Y2CuAl3 [P63/mmc], (10-10) surface, 14.3 Å film; SevenNet-l3i5 (machine-learned potential); surface energy σ 0.90 J/m^2
La6GeAs3S2 [P-1], Al substituting for As (site 2 of 2), 1 in 9; PET-OMat-S (machine-learned potential); substitution energy 3.51 eV
TiSi2C3 [Cm], neutral vacancy on the silicon sublattice (site 2 of 4), 48 atoms/cell; DFT-HSE06; average outward breathing displacement of the defect's nearest neighbours -0.819 Å; maximum host-atom displacement 2.402 Å
B2S2O9, nanosheet; DFT-PBEsol; CBM depth below vacuum 2.49 eV